## GaLa5 in C2/m
r2SCAN results
mean atomic volume: 34 Å^3/atom

## RbHgF in P4/nmm
r2SCAN+rVV10 results
mean atomic volume: 25 Å^3/atom

## F2InOW in P4/mmm
r2SCAN+U results
mean atomic volume: 15 Å^3/atom

## F6Hg3S2Zr in P-3m1
r2SCAN results
mean atomic volume: 19 Å^3/atom

## Ba8P5 in C2/m
r2SCAN+rVV10 results
mean atomic volume: 44 Å^3/atom

## CsNaPdBi2 in Cmcm
r2SCAN+rVV10 results
mean atomic volume: 33 Å^3/atom

## Cu5Pd6V in Cmmm
r2SCAN results
mean atomic volume: 13 Å^3/atom

## AgMg4Rh3 in R-3m
r2SCAN results
mean atomic volume: 15 Å^3/atom

## Ag2MnS4Sn in I-4
r2SCAN results
mean atomic volume: 24 Å^3/atom

## Rh2AuIn4 in R-3m
r2SCAN results
mean atomic volume: 21 Å^3/atom

## Br6Cl2PbSr3 in C2/m
r2SCAN+rVV10 results
mean atomic volume: 35 Å^3/atom

## LaRh2B2 in Fddd
r2SCAN results
mean atomic volume: 15 Å^3/atom